Calculated properties

When YNiB2 (space group Amm2, no. 38) is calculated with vdW-DF3-opt1, the density of states within about 0.2 eV of the Fermi level is 0.658 states/eV per atom and the mean Fermi velocity is 2.620 10⁵ m/s.
We ran DFT-PBEsol on K2GaAlO4 (space group P2/m, no. 10) and found that its volume is 12 Å³/atom.
We ran BEEF-vdW on SnGe3Si6 (space group Imm2, no. 44) (-1.5% biaxial strain in the (100) plane) and found that its volume is 22 Å³/atom.
When Sc4Pd3PtBi4 (space group P-43m, no. 215) (on the lattice of Gd4Pd3PtBi4) is calculated with DFT-PBEsol, the lowest optical phonon at the zone centre (negative if imaginary) is 61.33 cm⁻¹.